When ScAlO3 perovskite (Pnma) (-1.2% biaxial strain in the (001) plane) is calculated with PBE, the static ε<sub>r</sub> is 19.8.

When Sn<sub>2</sub>S<sub>2</sub>SeTe (P3m1) is calculated with PET-OMAD-S (machine-learned potential) (remark: doubtful: it includes the strain energy of another functional's geometry), the formation energy from the elements is -0.10 eV atom⁻¹.

When Ti<sub>2</sub>NbS<sub>6</sub> (P-3m1) (under 3 GPa pressure) is calculated with r²SCAN+rVV10, the N(E) within ~0.2 eV of E<sub>F</sub> is 0.321 states/eV per atom.

When WTiO<sub>5</sub> (Pm) (under 5 GPa pressure) is calculated with HSE06, the calculated energy gap is 2.57 eV.